## MoF6* → MoF5* + F* on Mo(110) precovered with 10.7 NH/nm², supercell area of 1.12 nm²
r2SCAN+rVV10//rev-vdW-DF2 results
remark: the same calculation in rev-vdW-DF2 missed its lab check on clean surfaces' barriers; DFT didn't follow the whole path
intrinsic activation energy of the surface step, from the adsorbed reactant: 0.74 eV

## the reaction SiClN(C(CH3)(NCH3))(CH3)* → Me-amd* + SiCl* on Si-terminated MnP-type RhSi(011) (axes b < a < c), Me-amd: N,N'-dimethylacetamidinate
r2SCAN+rVV10//rev-vdW-DF2 results
remark: the same calculation in rev-vdW-DF2 missed its lab check
intrinsic activation energy of the surface step, from the adsorbed reactant: 0.80 eV

## the reaction Ru(chd)(CO)3* → Ru(cyclo[CH2CHCHCHCHCH])(CO)3* + H* on Ru(0001), chd: 1,3-cyclohexadiene
RPBE//rev-vdW-DF2 results
intrinsic activation energy of the surface step, from the adsorbed reactant: 0.92 eV
Ea,app (from the gas-phase reactant): -0.27 eV

## the reaction RhO(cod)* → Rh(cod)* + O* on Rh(111), cod: 1,5-cyclooctadiene
optB88-vdW//rev-vdW-DF2 results
remark: the same calculation in rev-vdW-DF2 missed its lab check
intrinsic activation energy of the surface step, from the adsorbed reactant: 0.11 eV

## bond scission of adsorbed Ta(CH3)3Cl2 that gives Ta(CH3)2Cl2* and CH3* on the Al-terminated (110) surface of Al3Ta
RPBE//rev-vdW-DF2 results
remark: an adsorbed state has a lower form, perhaps behind a barrier; DFT didn't follow the whole path; the reactant is unbound in this method, so this means little
intrinsic activation energy of the surface step, from the adsorbed reactant: 0.87 eV

## reaction ZrI4* → ZrI3* + I* on Si-terminated ZrSi2(021) (axes c < a < b)
rev-vdW-DF2 results
remark: this method missed its lab check
intrinsic activation energy of the surface step, from the adsorbed reactant: 0.10 eV
Ea,app (from the gas-phase reactant): -2.19 eV

## SiH2F_ad → SiHF_ad + H_ad on δ-Ni2Si (100) (Ni-terminated, axes b < a < c)
rev-vdW-DF2 results
remark: this method missed its lab check; the top lies below the separated reactants or products
intrinsic activation energy of the surface step, from the adsorbed reactant: 0.31 eV

## elementary step SiIOC(CH3)(CHC(CH3)(O))* → SiOC(CH3)(CHC(CH3)(O))* + I* over the Si-terminated NiSi2(111) slab
rev-vdW-DF2 results
remark: this method missed its lab check; close to its periodic image, so may depend on the cell's size
intrinsic activation energy of the surface step, from the adsorbed reactant: 0.26 eV

## reaction Al(Me-amd)Cl* → AlCl* + Me-amd* on Al-terminated θ-CuAl2(001), Me-amd: N,N'-dimethylacetamidinate
rev-vdW-DF2 results
remark: this method missed its lab check; the saddle has no imaginary mode on a rigid slab
intrinsic activation energy of the surface step, from the adsorbed reactant: 0.53 eV

## reaction Si2* → 2 Si* on Al-terminated γ-TiAl(110)
rev-vdW-DF2 results
remark: this method missed its lab check; the saddle has no imaginary mode on a rigid slab
intrinsic activation energy of the surface step, from the adsorbed reactant: 0.53 eV

## the reaction CHC* → C2* + H* on Ir(211)
optB88-vdW//rev-vdW-DF2 results
remark: the same calculation in rev-vdW-DF2 missed its lab check
intrinsic activation energy of the surface step, from the adsorbed reactant: 1.13 eV

## reaction Si(CH3)3(N(C(CH3)(NCH3))(CH3))* → Me-amd* + Si(CH3)3* on Cu(111), Me-amd: N,N'-dimethylacetamidinate
r2SCAN+rVV10//rev-vdW-DF2 results
remark: the same calculation in rev-vdW-DF2 missed its lab check
intrinsic activation energy of the surface step, from the adsorbed reactant: 1.23 eV
Ea,app (from the gas-phase reactant): -0.04 eV

## CH2NH2* → CH2* + NH2* on TiSi(210) (Si-term., b < c < a)
r2SCAN+rVV10//rev-vdW-DF2 results
remark: the same calculation in rev-vdW-DF2 missed its lab check
intrinsic activation energy of the surface step, from the adsorbed reactant: 1.09 eV

## the reaction SiF3N(CH3)2* → SiF2N(CH3)2* + F* on Si-terminated C54-TiSi2(111)
rev-vdW-DF2 results
remark: this method missed its lab check; the saddle is mainly another motion than the bond's breaking
intrinsic activation energy of the surface step, from the adsorbed reactant: 0.73 eV
Ea,app (from the gas-phase reactant): 0.22 eV